[r2SCAN] orthorhombic HoIrGe2 in Immm, #71: EFG tensor eigenvalue Vzz for Ir = -15.1 ×10²¹ V/m², Ir-site field-gradient asymmetry parameter = 0.72, magnitude of the Ir quadrupole coupling constant = 298 MHz, max. NQR freq. (Ir) = 162 MHz
[r2SCAN] Ni4Pd3Pt2 in C2/m: EFG tensor eigenvalue Vzz for Pt = 4.14 ×10²¹ V/m², Pt-site field-gradient asymmetry parameter = 0.46